First-principles data

Formula	Space group	System	Method	Remark	E_f [eV]
lithium aluminum disulfide	No. 156	neutral point defect Al_S (next to 3 Al and 1 Li), 36-atom simulation cell, with respect to the elemental phases	PBE+D4	doubtful: it includes the strain energy of another functional's geometry	5.02
alpha-LiH2N	-	neutral point defect V_Li (4-fold site), 32-atom simulation cell, with respect to the elemental phases	WC	doubtful: it includes the strain energy of another functional's geometry	3.57
MoNb2N3	No. 187	neutral point defect Nb_Mo, 24-atom simulation cell, with respect to the elemental phases	GGA-PBE	doubtful: it includes the strain energy of another functional's geometry	-2.01
Nb2TaC3	No. 10	neutral point defect V_Nb (site 3 of 3), 24-atom simulation cell, with respect to the elemental phases	DFT-LDA	doubtful: it includes the strain energy of another functional's geometry	5.15
Ge3Si11	No. 8	neutral point defect V_Si (site 10 of 11), Ge-rich case, periodic cell with 56 atoms	RPBE	doubtful: it includes the strain energy of another functional's geometry	3.22
lithium orthogermanate	No. 63	neutral point defect V_Li (site 1 of 2), 36-atom simulation cell, with respect to the elemental phases	GGA-PBEsol	-	4.32
Al2InScO6	No. 146	neutral point defect Al_In, 40-atom simulation cell, with respect to the elemental phases	GGA-PBEsol	-	-3.16
ordered WS1.5Se0.5	No. 156	neutral point defect Se_W (next to 6 S), 24-atom simulation cell, with respect to the elemental phases	DFT-LDA	doubtful: it includes the strain energy of another functional's geometry	6.19
chromium silicon telluride	No. 148	neutral point defect Si_i, 30-atom simulation cell, with respect to the elemental phases	rev-vdW-DF2	-	2.22
CaTi4P6O24	R-3	neutral Ti vacancy (site 1 of 2), 35-atom cell, from the pure elements	WC	doubtful: it includes the strain energy of another functional's geometry	17.17
ordered Zn0.25Cd0.75Se	No. 215	neutral point defect V_Se, 32-atom simulation cell, with respect to the elemental phases	GGA-PBE	-	2.55
ordered Mg0.5Zn0.5O	No. 156	neutral point defect Mg_Zn (site 1 of 3), 36-atom simulation cell, with respect to the elemental phases	MACE-MPA-0 (machine-learned potential)	-	-2.42
Al5GaSb6	No. 6	neutral point defect V_Sb (site 6 of 6), 24-atom simulation cell, with respect to the elemental phases	revTPSS	doubtful: it includes the strain energy of another functional's geometry	3.23
La4Ti5Te3O24	P1	neutral Ti vacancy (site 1 of 5), 36-atom cell, from the pure elements	r²SCAN	doubtful: it includes the strain energy of another functional's geometry	11.72
GaBS2	No. 187	neutral point defect V_B, 32-atom simulation cell, with respect to the elemental phases	DFT-LDA	doubtful: it includes the strain energy of another functional's geometry	2.65
Ni5Zr	No. 216	neutral point defect V_Ni (6-fold site), Zr-rich case, periodic cell with 24 atoms	r²SCAN	doubtful: it includes the strain energy of another functional's geometry	0.71
Ta2TiHfSi8	No. 6	neutral point defect V_Si (site 5 of 8), 24-atom simulation cell, with respect to the elemental phases	r²SCAN	-	-0.48
GeSi2O6	No. 5	neutral point defect Ge_Si, 36-atom simulation cell, with respect to the elemental phases	GGA-PBE	-	3.61
CdZnSSe	Pmm2	neutral S vacancy, 32-atom cell, from the pure elements	r²SCAN	doubtful: it includes the strain energy of another functional's geometry	3.17
MnMgS2	No. 6	neutral point defect V_Mg, 32-atom simulation cell, with respect to the elemental phases	SevenNet-0 (machine-learned potential)	-	2.42
PtPdSTe	No. 25	neutral point defect Pd_Pt, 32-atom simulation cell, with respect to the elemental phases	GGA-PBEsol	-	-0.05
PbZrS2F2	-	neutral Zr-on-Pb antisite in a sheet, 24-atom cell, from the pure elements	GGA-PBEsol	-	-0.50
ordered Ge0.25Si0.75	No. 156	neutral point defect V_Si (site 9 of 9), Si-rich case, periodic cell with 36 atoms	GGA-PBEsol	doubtful	2.61
Na3Li3Cl4I2	P2/m	neutral Na vacancy (next to 3 Cl and 3 I), 24-atom cell, from the pure elements	GGA-PBE	doubtful: it includes the strain energy of another functional's geometry	2.55